Computed values

Within r2SCAN+rVV10, Pt2S2Se4Zr in No. 8 (remark: doubtful) is found to have a m_h* (harmonic average over directions) of 1.196 mₑ.
Within HISS, the (101) surface of Sc2Cu2In in P4/mbm (12.3 Å film) is found to have a mean density of states in a window of roughly ±0.2 eV centred on E_F of 0.533 states/eV per atom.
A substitutional Ge impurity at the C site (GeC) (site 2 of 3) in C5NbSi4 in No. 119 (sublattice concentration 1/25) was studied in r²SCAN, where its mean density of states in a window of roughly ±0.4 eV centred on E_F equals 0.284 states/eV per atom.
A neutral F interstitial (F_i) in Br3Cs5I2 in No. 12 (supercell size: 30 atoms, reference: pure elements) was studied in HSE06 (remark: doubtful: it includes the strain energy of another functional's geometry), where its ΔE_f equals -0.5 eV.
The (001) facet of LuInO3 (lutetium indium oxide) in No. 62 (t_film = 10.8 Å) was studied in r²SCAN, where its EA equals 3.9 eV.
Within rev-vdW-DF2, a neutral Ba vacancy (VBa) (9-fold site) in Ba3Ti2O6 (barium titanium oxide) in No. 139 (periodic cell with 44 atoms) is found to have a mean density of states in a window of roughly ±0.4 eV centred on E_F of 0.364 states/eV per atom.
The (100) facet of MnPt2Cu6 intermetallic in No. 12 (t_film = 15.8 Å) was studied in LDA (remark: not the ground state), where its magnetization M equals 0.4 μB/atom.
The (001) facet of La2YNi intermetallic in No. 62 (t_film = 9.4 Å) was studied in LDA, where its WF equals 3.2 eV.
The (100) surface of CaAu4Cd2 in I4/mmm (10.6 Å film) was studied in HSE06, where its calculated bandgap energy equals 0.0 eV.
Within LDA, a neutral In-on-Au antisite defect (InAu) (next to 4 Ag and 4 In) in Au3Ag2In4 intermetallic in No. 156 (periodic cell with 36 atoms) is found to have a mean density of states in a window of roughly ±0.4 eV centred on E_F of 0.345 states/eV per atom.
MgYPd5As2 (magnesium yttrium palladium arsenide) in No. 123 was studied in r²SCAN, where its enthalpy of formation equals -0.8 eV per atom.
Within HSE12, the (010) surface of PtNiZn3 in C2/c (13.6 Å film) is found to have a WF of 3.6 eV.
A neutral Mg vacancy in Mg3Zr4 in P63/m (28-atom cell) was studied in HSE06, where its mean density of states in a window of roughly ±0.4 eV centred on E_F equals 0.702 states/eV per atom.
Within PBEsol+DMFT, a substitutional P impurity at the As site (PAs) in As2Mn3O2Sr2 in No. 12 (sublattice concentration 1/8) is found to have a maximum long-time d-shell magnetic moment in the paramagnetic phase of 4.625 μ_B and a maximum instantaneous local moment of a d shell of 4.663 μ_B.
Na substituting for Ca in CaNiO3 in R-3c (1 in 8) was studied in PET-OMAD-S (machine-learned potential), where its substitution energy E_sub equals 4.7 eV.
Within r2SCAN+rVV10, Br2I2O3W2 in No. 1 is found to have a crystal density of 6.253 g/cc, an average nearest-neighbor distance of 2.214 Å, a lattice parameter a of 7.425 Å, a lattice parameter b of 8.385 Å, a unit-cell parameter c of 9.089 Å and a mean nearest-neighbour distance of I of 2.758 Å.